1. γ-Ge2SiN4, biaxially strained by -1.5% in the (001) plane: DFT-PBEsol (remark: without LO-TO splitting) top optical phonon 880 cm⁻¹
2. Li2HgSiSe3Te in Cm, #8: rVV10 calculated band gap 0.84 eV
3. VZnHgGa in Pmmm, #47: vdW-DF-cx density of states within about 0.4 eV of the Fermi level 0.617 states/eV per atom
4. CoNi5 in P2/m, #10: SOGGA11 net moment 0.81 μB per atom
5. La4Ga3FeO12 in P-1, #2: B1WC largest spin moment on one atom 4.108 μB
6. NaAu3MnTe4 in P-43m, #215: DFT-r2SCAN spin polarisation near the Fermi level 15.24 %, largest spin moment on one atom 4.019 μB
7. HfO2 in Pbcn, +0.75% uniaxial strain along [001]: DFT-r2SCAN energy relative to the unstrained cell 0.455 meV/atom, uniaxial stress, positive in tension 1.755 GPa
8. Pt3Mn4 in R3, #146: DFT-PBEsol (remark: not the ground state) elastic constant C13 82.29 GPa, elastic constant C33 255.1 GPa, elastic constant C44 56.43 GPa, largest spin moment on one atom 3.543 μB, Poisson's ratio (Hill average) 0.317, longitudinal speed of sound in a polycrystal 4.155 km/s
9. C8H28F6N2O4V2 in P-1, #2, pressure: 2 GPa: PET-OMat-S+D3(BJ) (machine-learned potential) volume 7.9 Å³ per atom
10. Sc5Rh4Cu in P4/mmm, #123: SevenNet-0 (machine-learned potential) elastic constant C44 23.25 GPa, Poisson's ratio (Hill average) 0.427, longitudinal speed of sound in a polycrystal 4.942 km/s, transverse speed of sound in a polycrystal 1.759 km/s, elastic Debye temperature 231.1 K
11. Zn7S3Te4 in R3m, #160: DFT-PBEsol energy of formation -0.51 eV per atom
12. BaSiF6 in R-3, #148: sX-LDA calculated smallest direct gap 10.27 eV, hole mass (harmonic mean over directions) 3.024 m_e, median energy of the optical transitions 19.79 eV
13. TaW2C in Cmmm, #65: DFT-r2SCAN density of states within about 0.2 eV of the Fermi level 0.612 states/eV per atom, mean Fermi velocity 3.580 10⁵ m/s
14. Cu2Ni2Al5Si3 in Fmm2, #42: DFT-r2SCAN (remark: doubtful) density of states within about 0.4 eV of the Fermi level 0.265 states/eV per atom
15. C3H6MoN2O6 in P21/m, #11: r2SCAN+rVV10 (remark: doubtful) hole mass (harmonic mean over directions) 6.776 m_e
16. Cr3B4 in Immm, #71, uniaxial strain ∥ [001]: -2.4%: DFT-PBEsol density of states within about 0.2 eV of the Fermi level 0.668 states/eV per atom, energy relative to the unstrained cell 8.443 meV/atom, uniaxial stress, positive in tension -14.46 GPa